Calculated properties

GGA-PBEsol gives the (110) surface of CaPtZn3 (Cmcm) (20.5 Å film) a surface energy of 1.1 J/m2.
HSE predicts that the (110) facet of tetragonal Ca5PdAg4 (P4/mmm, no. 123) (5.1 Å thick) (remark: doubtful: it includes the strain energy of another functional's geometry) has a surface energy of 0.6 J/m2.
r²SCAN gives the (010) facet of monoclinic Sc2AgGa2 (C2/m, no. 12) (6.3 Å thick) a surface energy of 1.5 J/m2.
r2SCAN+SOC predicts that the (11-20) facet of rhombohedral Ga4BAs3Sb2 (R3m, no. 160) (8.0 Å thick) has a surface energy of 0.6 J/m2.
r2SCAN+D3(BJ) gives the (110) surface of Y4Ag3Zn (P4/mmm) (7.5 Å film) (remark: doubtful: it includes the strain energy of another functional's geometry) a surface energy of 1.3 J/m2.
GGA-PBEsol gives the (11-20) facet of rhombohedral BaGdO2 (R-3m, no. 166) (3.5 Å thick) a surface energy of 0.7 J/m2.
PBEsol+D3 gives the (10-10) facet of trigonal LaAg3Sb2 (P-3m1, no. 164) (8.0 Å thick) (remark: doubtful: it includes the strain energy of another functional's geometry) a surface energy of 1.3 J/m2.
r²SCAN gives the (0001) facet of trigonal Co2AlGe2 (P-3m1, no. 164) (14.1 Å thick) a surface energy of 1.1 J/m2.
HSE gives the (001) facet of tetragonal Ti4CSb2 (I4/mmm, no. 139) (21.0 Å thick) (remark: doubtful: it includes the strain energy of another functional's geometry) a surface energy of 0.7 J/m2.
PET-OMAD-S (machine-learned potential) predicts that the (110) surface of TiTa4Mo5 (P4/mmm) (9.0 Å film) has a surface energy of 2.8 J/m2.
r²SCAN predicts that the (100) facet of tetragonal RhNiCu2 (I-4m2, no. 119) (7.3 Å thick) (remark: doubtful) has a surface energy of 2.1 J/m2.
r²SCAN predicts that the (11-20) facet of rhombohedral BaSrSbI (R3m, no. 160) (9.8 Å thick) has a surface energy of 0.5 J/m2.